chalcopyrite copper gallium sulfide, -2.4% biaxial strain in the (110) plane
functional: LDA
strain-induced change in total energy: 11.10 meV/atom
half-trace of the in-plane stress tensor (compression negative): -4.143 GPa

Y4CoNi3Sn2 (Cm), -0.5% biaxial strain in the (010) plane
functional: PET-MAD-S 1.6 (machine-learned potential)
strain-induced change in total energy: 0.367 meV/atom
half-trace of the in-plane stress tensor (compression negative): -0.558 GPa

orthorhombic ordered ScSe<sub>0.2</sub>S<sub>0.8</sub> (Immm, #71), -0.5% uniaxial strain along [100]
functional: PET-OMAD-S (machine-learned potential)
strain-induced change in total energy: 0.134 meV/atom
σ (uniaxial, tension positive): -0.489 GPa

cubic K2SnCl6 (Fm-3m), +2% biaxial strain in the (001) plane
functional: PBEsol
strain-induced change in total energy: 0.785 meV/atom
half-trace of the in-plane stress tensor (compression negative): 0.375 GPa

monoclinic SnRhTe (P2<sub>1</sub>/c, #14), +1.5% biaxial strain in the (010) plane
functional: MACE-MPA-0 (machine-learned potential)
strain-induced change in total energy: 4.412 meV/atom
half-trace of the in-plane stress tensor (compression negative): 1.996 GPa

monoclinic AlRbP (C2/m, #12), +0.8% uniaxial strain along [010]
functional: PET-OMAD-S (machine-learned potential)
strain-induced change in total energy: 0.260 meV/atom
σ (uniaxial, tension positive): 0.443 GPa

monoclinic GaCsSe<sub>3</sub> (Cc, #9), +4.5% shear strain between [100] and [010]
functional: PET-OMat-S (machine-learned potential)
strain-induced change in total energy: 0.806 meV/atom
tangential stress: 0.170 GPa

tetragonal VZr<sub>8</sub> (I4/mmm, #139), -1.5% biaxial strain in the (001) plane
functional: PET-OMat-S (machine-learned potential)
strain-induced change in total energy: 1.376 meV/atom
half-trace of the in-plane stress tensor (compression negative): -0.507 GPa

hexagonal Bi<sub>2</sub>Ge<sub>3</sub>O<sub>9</sub> (P6<sub>3</sub>/m, #176), +1% biaxial strain in the (0001) plane
functional: r2SCAN
strain-induced change in total energy: 0.711 meV/atom
half-trace of the in-plane stress tensor (compression negative): 0.998 GPa

cubic tin dioxide (Fd-3m, #227), +3% shear strain between [110] and [001]
functional: PET-OMat-S (machine-learned potential)
strain-induced change in total energy: 2.825 meV/atom
tangential stress: 1.871 GPa

Nb3B4 (Immm), +2.4% uniaxial strain along [100]
functional: PET-OMat-S (machine-learned potential)
strain-induced change in total energy: 8.621 meV/atom
σ (uniaxial, tension positive): 10.53 GPa

monoclinic KC<sub>2</sub>N<sub>2</sub>I (C2/m, #12), +1% uniaxial strain along [010]
functional: mBEEF
remark: doubtful: differences from other cells or methods may come from unequal k-meshes, smearings or other settings
strain-induced change in total energy: -0.122 meV/atom

SrSi2-type barium disilicide, +1.5% biaxial strain in the (001) plane
functional: SevenNet-0 (machine-learned potential)
strain-induced change in total energy: 0.031 meV/atom
half-trace of the in-plane stress tensor (compression negative): 0.056 GPa

HgZn4S2Se3 (R3m), -1.6% biaxial strain in the (10-10) plane
functional: Stillinger-Weber (force field)
strain-induced change in total energy: 4.299 meV/atom
half-trace of the in-plane stress tensor (compression negative): -1.900 GPa

rhombohedral Ti<sub>2</sub>ZrAl<sub>4</sub>O<sub>12</sub> (R-3, #148), -1.5% uniaxial strain along [11-20]
functional: PBEsol
strain-induced change in total energy: 2.058 meV/atom
σ (uniaxial, tension positive): -4.414 GPa

SrTa2O6 (C2/m), +0.5% biaxial strain in the (100) plane
functional: r2SCAN
strain-induced change in total energy: 0.354 meV/atom
half-trace of the in-plane stress tensor (compression negative): 1.003 GPa

Lu3Ru2Al (P4/mmm), -2.4% biaxial strain in the (001) plane
functional: PET-OMAD-S (machine-learned potential)
strain-induced change in total energy: 11.65 meV/atom
half-trace of the in-plane stress tensor (compression negative): -3.944 GPa

scheelite-type barium tungstate, -2.25% biaxial strain in the (001) plane, other dimensions held
functional: r2SCAN
strain-induced change in total energy: 10.12 meV/atom
half-trace of the in-plane stress tensor (compression negative): -4.088 GPa

monoclinic HgCu<sub>2</sub>SiSeTe<sub>3</sub> (Cm, #8), +2% biaxial strain in the (100) plane
functional: r2SCAN
strain-induced change in total energy: 7.162 meV/atom
half-trace of the in-plane stress tensor (compression negative): 2.174 GPa

monoclinic SnZnAg<sub>2</sub>STe<sub>3</sub> (Cm, #8), -2% biaxial strain in the (001) plane
functional: PET-MAD-S 1.6+D3(BJ) (machine-learned potential)
strain-induced change in total energy: 3.484 meV/atom
half-trace of the in-plane stress tensor (compression negative): -0.982 GPa

rhombohedral ordered In<sub>0.6</sub>Al<sub>0.4</sub>P<sub>0.4</sub>Sb<sub>0.6</sub> (R3m, #160), +2.4% uniaxial strain along [1-100]
functional: r2SCAN
strain-induced change in total energy: 4.075 meV/atom
σ (uniaxial, tension positive): 1.892 GPa

tetragonal TiCu<sub>2</sub>Rb<sub>2</sub>S<sub>4</sub> (P4<sub>2</sub>/mcm, #132), -0.5% biaxial strain in the (001) plane
functional: PET-OMat-S (machine-learned potential)
strain-induced change in total energy: 0.297 meV/atom
half-trace of the in-plane stress tensor (compression negative): -0.406 GPa

rhombohedral InAgSeTe (R3m, #160), +2.4% biaxial strain in the (0001) plane, other dimensions held
functional: MACE-MPA-0 (machine-learned potential)
strain-induced change in total energy: 11.03 meV/atom
half-trace of the in-plane stress tensor (compression negative): 2.168 GPa

rhombohedral Al<sub>2</sub>B<sub>3</sub>P<sub>4</sub>As (R3m, #160), -3% biaxial strain in the (0001) plane, other dimensions held
functional: SevenNet-l3i5 (machine-learned potential)
strain-induced change in total energy: 20.98 meV/atom
half-trace of the in-plane stress tensor (compression negative): -8.143 GPa